r2SCAN+rVV10 gives Ca35PtN12Te18 (#1) a net moment of 0.00 μB per atom. r²SCAN predicts that the (112) surface of Ca5Ge3 (I4/mcm) (remark: on (112), next to Ca and Ge) has a barrier to splitting adsorbed H2 in r2SCAN of 0.03 eV, an energy of H2's fragments side by side in r2SCAN of -0.86 eV and a transition-state energy for splitting H2 in r2SCAN of -0.11 eV. r²SCAN predicts that the (0001) surface of KCd4As3 (R-3m) has a work function of 1.52 eV. RPBE predicts that Y2Rh2Si(11-1) (#15) has an adsorption energy of C by RPBE of 2.18 eV.